Calculated properties

We ran r2SCAN+rVV10 on Bi3SeBr7 (space group No. 156) and found that its closest Bi–Se contact distance is 2.82 angstrom and its closest Bi–Br contact distance is 2.88 angstrom.

We ran r2SCAN+rVV10 on CsEuSiS4 (space group No. 19) and found that its distance to the convex hull is 0.0 meV/atom, its atomization energy per atom is 4.43 eV atom⁻¹ and its theoretical density is 3.82 g/cm³. In experiments on CsEuSiS4 (orthorhombic), the density is 3.856 g/cm³ (X-ray density).

When MgHfCuIn (space group No. 99) is calculated with DFT-r2SCAN, the (ρλ)_max (worst transport axis) is 16.5 ×10⁻¹⁶ Ω m² and the transport spin polarization is -9 %.

When Mg6Zn6In (space group No. 71) is calculated with DFT-r2SCAN, the atomic volume is 18.5 Å³ per atom.

We ran DFT-r2SCAN on Pd2Pt3Ge2 (space group No. 12) and found that its g(EF) is 0.36 per eV per atom.

When La3Te2S (space group No. 164) is calculated with r2SCAN+rVV10 (remark: metallic, and in good metals electrons carry most of the heat), the κe at room temperature (Wiedemann–Franz, r2SCAN) is 16 W/(m·K), the bulk-to-shear modulus ratio is 2.19, the vl is 4.13 km s⁻¹, the transverse speed of sound is 2.20 km s⁻¹, the mean sound velocity vm is 2.46 km s⁻¹, the T_Debye is 234 K and the minimum lattice thermal conductivity is 0.48 W/(m·K).

We ran DFT-r2SCAN on V14WAl (space group No. 65) and found that its shear modulus of elasticity is 55.6 GPa, its Young's modulus is 148 GPa, its Poisson ratio is 0.34, its theoretical density is 7.01 g/cm³, its bulk modulus −V(∂P/∂V) is 151 GPa and its universal anisotropic index is 0.51.

We ran DFT-r2SCAN on CrNi6Rh2 (space group No. 12) and found that its avg. Bader vol. (Cr) is 9.6 Å3, its avg. Bader vol. (Ni) is 10.8 Å3 and its avg. Bader vol. (Rh) is 14.9 Å3.

We ran DFT-r2SCAN on FeRh2Ir (space group No. 139) (remark: metallic, and in good metals electrons carry most of the heat) and found that its bulk-to-shear modulus ratio is 1.90, its vl is 5.72 km s⁻¹, its transverse speed of sound is 3.18 km s⁻¹, its mean sound velocity vm is 3.54 km s⁻¹, its T_Debye is 442 K and its minimum lattice thermal conductivity is 1.2 W/(m·K).

When bismuth tantalate (space group No. 88) is calculated with DFT-HSE06, the computed E_gap is 4.60 eV. In the lab, BiTaO4 (phase not stated) shows a band gap of 2.6 eV.

When Pd8GaSi2 (space group No. 12) is calculated with DFT-r2SCAN, the volume-normalized absorption cross section of a small nanosphere in water (400–700 nm) is 19 μm²/μm³ and the volume-normalized absorption cross section of a small nanosphere in water (700–1350 nm) is 6.8 μm²/μm³.

When LaPtCuAl2 (space group No. 129) is calculated with DFT-r2SCAN, the imaginary part of the interband dielectric function at 0.5 eV is 75, the imaginary part of the interband dielectric function at 0.75 eV is 43, the imaginary part of the interband dielectric function at 1 eV is 35, the imaginary part of the interband dielectric function at 1.25 eV is 29, the imaginary part of the interband dielectric function at 1.5 eV is 22 and the imaginary part of the interband dielectric function at 2 eV is 11.

We ran r2SCAN+U on Gd2V2O7 (space group No. 2) and found that its net spin moment is 0.82 Bohr magnetons per atom.

When Li3Tl2RhO6 (space group C2/m) is calculated with DFT-r2SCAN, the E_f is -1.33 eV atom⁻¹.

When Ni2RhZn (space group No. 65) is calculated with DFT-r2SCAN, the real part of the dielectric function at 633 nm is -12 and the dielectric loss factor ε″ at 633 nm wavelength is 19.

When indium tantalate (space group No. 60) is calculated with DFT-r2SCAN, the a-axis hole mass mh,a is 1.6 m_e, the hole mass parallel to the c-axis is 2.7 m_e and the effective mass of holes in the b direction is 7.6 m_e.

We ran DFT-r2SCAN on LaGaTeO6 (space group No. 163) and found that its avg. Bader vol. (La) is 19.3 Å3, its avg. Bader vol. (Ga) is 7.0 Å3, its avg. Bader vol. (Te) is 8.4 Å3 and its avg. Bader vol. (O) is 14.3 Å3.

When La2AuGa (space group Amm2) is calculated with DFT-r2SCAN, the reflectivity for light of wavelength 450 nm is 52 %, the reflectivity for light of wavelength 550 nm is 57 %, the reflectivity for light of wavelength 633 nm is 57 % and the reflectivity for light of wavelength 650 nm is 57 %.

We ran DFT-r2SCAN on thorium nitride chloride (space group No. 129) and found that its bulk-to-shear modulus ratio is 1.99, its vl is 4.32 km s⁻¹, its transverse speed of sound is 2.37 km s⁻¹, its mean sound velocity vm is 2.64 km s⁻¹, its T_Debye is 292 K and its minimum lattice thermal conductivity is 0.69 W/(m·K).

When C15H22N2 (space group No. 4) is calculated with r2SCAN+rVV10, the 2p-projected electron count per C site in the occupied bands is 2.9, the band center ε_2p − E_VBM of occupied C states is -5.09 eV, the 1s-projected electron count per H site in the occupied bands is 0.6, the band center ε_1s − E_VBM of occupied H states is -5.13 eV, the 2p-projected electron count per N site in the occupied bands is 3.6 and the band center ε_2p − E_VBM of occupied N states is -3.96 eV.

When ScCu5Sn2 (space group No. 123) is calculated with DFT-HSE06, the computed E_gap is 0.00 eV.

When ReO3Cl (space group P21/c) is calculated with r2SCAN+rVV10 shifted to the HSE06 gap, the index of refraction at 589 nm along a principal axis tilted 19° from a is 2.03, the refractive index along the b axis at 589 nm is 2.05 and the refractive index (589 nm, 52° from c) is 2.06.

When Li2CoMnCl6 (space group No. 146) is calculated with r2SCAN+U, the net spin moment is 0.20 Bohr magnetons per atom.

We ran DFT-r2SCAN on Zr4Bi3 (space group No. 220) and found that its avg. Bader vol. (Zr) is 18.4 Å3 and its avg. Bader vol. (Bi) is 32.8 Å3.

When LiCaBO3 (space group Pbca) is calculated with DFT-r2SCAN, the closest B–O contact distance is 1.37 angstrom, the closest Li–O contact distance is 1.98 angstrom and the closest Ca–O contact distance is 2.36 angstrom.

When Sr2US4 (space group No. 55) is calculated with r2SCAN+rVV10, the U spin moment magnitude (with SOC) is 1.78 μB and the net spin magnetic moment including spin–orbit interaction is 1.89 μB per formula unit.

When LaB2C2 (space group No. 127) is calculated with DFT-r2SCAN, the unscreened plasma energy of the conduction electrons is 4.70 eV, the minimum unscreened plasma energy over polarizations is 3.60 eV, the lowest plasmon energy is 1.54 eV, the above-plasmon transparency window width is 0.00 eV, the solar absorptivity of the opaque material is 57 % and the visible light transmittance of a 10 nm film is 61 %.

When MnFeB2 (space group No. 31) is calculated with DFT-r2SCAN, the imaginary part of the interband dielectric function at 0.5 eV is 52, the imaginary part of the interband dielectric function at 0.75 eV is 44, the imaginary part of the interband dielectric function at 1 eV is 31, the imaginary part of the interband dielectric function at 1.25 eV is 29, the imaginary part of the interband dielectric function at 1.5 eV is 30 and the imaginary part of the interband dielectric function at 2 eV is 22.

When NaMgCuH4 (space group No. 11) is calculated with DFT-r2SCAN, the E(VB) − E(VB−1) is 0.08 eV.

We ran r2SCAN+rVV10 on C14H16Ag2F6N6O8S2 (space group No. 12) and found that its Vzz at the Ag nucleus is -15.6 ×10²¹ V/m², its asymmetry parameter of the electric field gradient at Ag is 0.75, its Vzz at the S nucleus is 2.20 ×10²¹ V/m², its asymmetry parameter of the electric field gradient at S is 0.03, its magnitude of CQ(S) is 3.70 MHz and its highest-frequency S NQR line is 1.85 MHz.

We ran DFT-r2SCAN on La2PdIn (space group No. 123) and found that its imaginary part of the interband dielectric function at 3 eV is 10 and its imaginary part of the interband dielectric function at 5 eV is 8.2.

When AgInSiS4 (space group No. 82) is calculated with DFT-r2SCAN, the Vzz at the Ag nucleus is 2.78 ×10²¹ V/m², the asymmetry parameter of the electric field gradient at Ag is 0.00, the Vzz at the In nucleus is 0.66 ×10²¹ V/m², the asymmetry parameter of the electric field gradient at In is 0.00, the magnitude of CQ(In) is 12.3 MHz and the highest-frequency In NQR line is 2.05 MHz.